## regular Si-Si bond with added H near the interface of SiO2 on relaxed Si0.25Ge0.75(001), 0.7 Å into the Si0.25Ge0.75 from interface 2
r2SCAN meta-GGA results
remark: one site in one model; a metastable level in HSE06; the passivant doesn't stay bonded at the defect; the defect moves or rebonds away from this site; its rebonding leaves an atom further out short of a bond; the same calculation in HSE06 missed its lab check
transition level above valence band of Si0.25Ge0.75 (0/-1): 0.18 eV